Computed values

According to r2SCAN and r2SCAN+rVV10, AsOF [P2₁] has a static ε_r of 5.2.

According to r2SCAN+U and HSE06, BiMnInO₆ [P3̄1c] has a static ε_r of 15.2.

At the r²SCAN level, PbSeO₃ [P2₁/m] shows a static ε_r of 30.1.

According to r2SCAN and r2SCAN+rVV10, AlTe [P6₃/mmc] has a static ε_r of 8.5.

At the r2SCAN+U and HSE06 level, ZrVO₄ [C2/m] shows a static ε_r of 15.7.

At the r2SCAN and r2SCAN+rVV10 level, BiAlSe₃ [Ama2] shows a static ε_r of 15.3.

At the r²SCAN level, CuBC4N4 [P-43m] shows a static ε_r of 3.3.

According to r²SCAN, ordered Mg₀.₅Zn₀.₅S [P3m1] has a static ε_r of 7.6.